First-principles data

Q: What does a collision-limit estimate on ωB97M(2)//PBE0-D3(BJ) give for the gas-phase reaction BH2(NH2) → BH(NH2) + H (remark: not checked against measurements)?
A: The upper bound on log10(k∞/s⁻¹) at 200 °C is -32.1, the upper bound on log10(k∞/s⁻¹) at 300 °C is -23.5 and the upper bound on log10(k∞/s⁻¹) at 400 °C is -17.4.

Task: estimate the a collision-limit estimate on r2SCAN-D4//PBE0-D3(BJ) result for the gas-phase reaction AlMe2I → AlMe2 + I (remark: not checked against measurements).
Answer: upper bound on log10(k∞/s⁻¹) at 200 °C -22.8, upper bound on log10(k∞/s⁻¹) at 300 °C -16.0 and upper bound on log10(k∞/s⁻¹) at 400 °C -11.2

Q: What does a collision-limit estimate on r2SCAN-D4//PBE0-D3(BJ) give for the gas-phase reaction Ca(C5Me5)2 → Ca(C5Me5) + C5Me5 (remark: not checked against measurements)?
A: The upper bound on log10(k∞/s⁻¹) at 200 °C is -15.1, the upper bound on log10(k∞/s⁻¹) at 300 °C is -8.8 and the upper bound on log10(k∞/s⁻¹) at 400 °C is -4.3.

Task: estimate the a collision-limit estimate on r2SCAN-D4//PBE0-D3(BJ) result for the gas-phase reaction HfFCl3 → HfCl3 + F (remark: not checked against measurements).
Answer: upper bound on log10(k∞/s⁻¹) at 200 °C -55.8, upper bound on log10(k∞/s⁻¹) at 300 °C -43.1 and upper bound on log10(k∞/s⁻¹) at 400 °C -34.3

Task: estimate the a collision-limit estimate on PBE0-D3(BJ) result for the gas-phase reaction SiMe3(NC4H8) → SiMe2(NC4H8) + Me (NC4H8: pyrrolidino) (remark: not checked against measurements).
Answer: upper bound on log10(k∞/s⁻¹) at 200 °C -21.6, upper bound on log10(k∞/s⁻¹) at 300 °C -14.6 and upper bound on log10(k∞/s⁻¹) at 400 °C -9.7

Q: What does a collision-limit estimate on CCSD(T)//PBE0-D3(BJ) give for the gas-phase reaction PCl2(NEt2) → PCl2 + NEt2 (remark: not checked against measurements)?
A: The upper bound on log10(k∞/s⁻¹) at 200 °C is -13.8, the upper bound on log10(k∞/s⁻¹) at 300 °C is -8.0 and the upper bound on log10(k∞/s⁻¹) at 400 °C is -3.9.

Q: What does a collision-limit estimate on ωB97M(2)//PBE0-D3(BJ) give for the gas-phase reaction Bi(SiH3)3 → Bi(SiH3)2 + SiH3 (remark: not checked against measurements)?
A: The upper bound on log10(k∞/s⁻¹) at 200 °C is -6.7, the upper bound on log10(k∞/s⁻¹) at 300 °C is -2.3 and the upper bound on log10(k∞/s⁻¹) at 400 °C is 0.7.

Q: What does a collision-limit estimate on ωB97M-V//PBE0-D3(BJ) give for the gas-phase reaction Hf(NMe2)3(NEt2) → Hf(NMe2)3 + NEt2 (remark: not checked against measurements)?
A: The upper bound on log10(k∞/s⁻¹) at 200 °C is -23.6, the upper bound on log10(k∞/s⁻¹) at 300 °C is -16.0 and the upper bound on log10(k∞/s⁻¹) at 400 °C is -10.7.

Task: estimate the a collision-limit estimate on r2SCAN-D4//PBE0-D3(BJ) result for the gas-phase reaction ZrEt3 → ZrEt2 + Et (remark: not checked against measurements; a ground state's spin is unsure).
Answer: upper bound on log10(k∞/s⁻¹) at 200 °C -8.9, upper bound on log10(k∞/s⁻¹) at 300 °C -4.1 and upper bound on log10(k∞/s⁻¹) at 400 °C -0.8

Task: estimate the a collision-limit estimate on r2SCAN-D4//PBE0-D3(BJ) result for the gas-phase reaction TiBr2 → TiBr + Br (remark: not checked against measurements).
Answer: upper bound on log10(k∞/s⁻¹) at 200 °C -30.0, upper bound on log10(k∞/s⁻¹) at 300 °C -22.0 and upper bound on log10(k∞/s⁻¹) at 400 °C -16.3

Task: estimate the a collision-limit estimate on r2SCAN-D4//PBE0-D3(BJ) result for the gas-phase reaction AlEt3(NH3) → AlEt3 + NH3 (remark: not checked against measurements).
Answer: upper bound on log10(k∞/s⁻¹) at 200 °C 6.2, upper bound on log10(k∞/s⁻¹) at 300 °C 8.1 and upper bound on log10(k∞/s⁻¹) at 400 °C 9.5

Task: estimate the a collision-limit estimate on ωB97M-V//PBE0-D3(BJ) result for the gas-phase reaction [Cu(NEt2)]2 → 2 Cu(NEt2) (remark: not checked against measurements; unsure, as CCSD(T) disagrees).
Answer: upper bound on log10(k∞/s⁻¹) at 200 °C -7.6, upper bound on log10(k∞/s⁻¹) at 300 °C -2.8 and upper bound on log10(k∞/s⁻¹) at 400 °C 0.5

Q: What does a collision-limit estimate on CCSD(T)//PBE0-D3(BJ) give for the gas-phase reaction MoO2I2 → MoO2I + I (remark: not checked against measurements)?
A: The upper bound on log10(k∞/s⁻¹) at 200 °C is -13.6, the upper bound on log10(k∞/s⁻¹) at 300 °C is -8.2 and the upper bound on log10(k∞/s⁻¹) at 400 °C is -4.4.

Task: estimate the a collision-limit estimate on r2SCAN-D4//PBE0-D3(BJ) result for the gas-phase reaction Sn(tBu)(NMe2)3 → Sn(NMe2)3 + tBu (remark: not checked against measurements).
Answer: upper bound on log10(k∞/s⁻¹) at 200 °C 2.9, upper bound on log10(k∞/s⁻¹) at 300 °C 5.9 and upper bound on log10(k∞/s⁻¹) at 400 °C 8.1

Task: estimate the a collision-limit estimate on CCSD(T)//PBE0-D3(BJ) result for the gas-phase reaction MoOCl4 → MoCl4 + O (remark: not checked against measurements).
Answer: upper bound on log10(k∞/s⁻¹) at 200 °C -32.8, upper bound on log10(k∞/s⁻¹) at 300 °C -24.0 and upper bound on log10(k∞/s⁻¹) at 400 °C -17.9

Task: estimate the a collision-limit estimate on ωB97M(2)//PBE0-D3(BJ) result for the gas-phase reaction Nb(NtBu)(NMe2)3 → Nb(NtBu)(NMe2)2 + NMe2 (remark: not checked against measurements).
Answer: upper bound on log10(k∞/s⁻¹) at 200 °C -18.5, upper bound on log10(k∞/s⁻¹) at 300 °C -11.6 and upper bound on log10(k∞/s⁻¹) at 400 °C -6.9

Q: What does a collision-limit estimate on ωB97M-V//PBE0-D3(BJ) give for the gas-phase reaction GaMe(OH)2 → Ga(OH)2 + Me (remark: not checked against measurements)?
A: The upper bound on log10(k∞/s⁻¹) at 200 °C is -17.4, the upper bound on log10(k∞/s⁻¹) at 300 °C is -11.2 and the upper bound on log10(k∞/s⁻¹) at 400 °C is -6.9.

Q: What does a collision-limit estimate on r2SCAN-D4//PBE0-D3(BJ) give for the gas-phase reaction RuF4 → RuF3 + F (remark: not checked against measurements)?
A: The upper bound on log10(k∞/s⁻¹) at 200 °C is -25.5, the upper bound on log10(k∞/s⁻¹) at 300 °C is -18.0 and the upper bound on log10(k∞/s⁻¹) at 400 °C is -12.7.

Q: What does a collision-limit estimate on CCSD(T)//PBE0-D3(BJ) give for the gas-phase reaction AlMeCl2(CO) → AlMeCl2 + CO (remark: not checked against measurements; at the collision or kT/h limit)?
A: The upper bound on log10(k∞/s⁻¹) at 200 °C is 13.0 and the upper bound on log10(k∞/s⁻¹) at 300 °C is 13.1.

Q: What does a collision-limit estimate on r2SCAN-D4//PBE0-D3(BJ) give for the gas-phase reaction [TiF4]2 → 2 TiF4 (remark: not checked against measurements; at the collision or kT/h limit)?
A: The upper bound on log10(k∞/s⁻¹) at 200 °C is 13.0 and the upper bound on log10(k∞/s⁻¹) at 300 °C is 13.1.